Calculated properties

Mg4PbP2As2 (P4/mmm); DFT-r2SCAN; density of states within about 0.4 eV of the Fermi level 0.480 states/eV per atom
Mg4RhGa (I4/mcm), Pb substituting for Ga, 1 in 4; DFT-r2SCAN (remark: doubtful); substitution energy 0.60 eV
L21 PrAu2In, (110) surface plane, d_slab = 5.0 Å; DFT (LDA); work function 3.55 eV
V3Al (Pm-3n), As_Al defect, 25% As doping; DFT-PBEsol; lattice constant a 4.734 Å; mean distance from the doped site to its 12 nearest neighbours 2.607 Å; change in volume per atom -1.099 %
Au7Ag2In2 (C2/m), Ag_Au^× defect (10-fold site), supercell size: 33 atoms, reference: pure elements; r2SCAN+SOC (remark: doubtful: it includes the strain energy of another functional's geometry); defect formation energy 0.28 eV
Rb3O4F (I4/mmm), (100) surface plane, d_slab = 10.1 Å; DFT-r2SCAN; work function 3.78 eV
Ag2SiS3 (P21/c), Se substituting for S (site 3 of 3), 1 in 12; PET-OMat-S (machine-learned potential); substitution energy 0.22 eV
VNi2Si3 (P-4m2), Ti_V defect, 1 out of 4; DFT-PBEsol; density of states within about 0.4 eV of the Fermi level 0.568 states/eV per atom